Computed values

- orthorhombic UTaCN (Pnma): r²SCAN density 14.22 g/cc, decomposition energy ΔEd (compound minus competing phases) 3 meV atom⁻¹, cohesive energy 7.55 eV atom⁻¹, DOS(EF) 0.61 per eV per atom